DFT results

amorphous SiO2 (low density), one Cl2 molecule, at one cell's bottleneck, in a ring of 10 Si and 10 O atoms, centred 2.81 Å from the nearest atom of the undisturbed glass, closest contact Cl to O 2.98 Å; transition-state theory on r²SCAN+rVV10 (remark: not checked against measurements; the glass is a bond-switching model; uncertain by an order of magnitude or more; a real film may be far more permeable); log10 of that cell's dilute-gas permeability in mol/(m s Pa) at 200 °C -13.9; log10 of that cell's dilute-gas permeability in mol/(m s Pa) at 400 °C -14.3; log10 of that cell's dilute-gas permeability in mol/(m s Pa) at 900 °C -14.5